1. Cu2CdGeSTe3 (Cm, No. 8), (010) surface, 12.7 Å film: r²SCAN+D3(BJ) calculated band gap 0.7 eV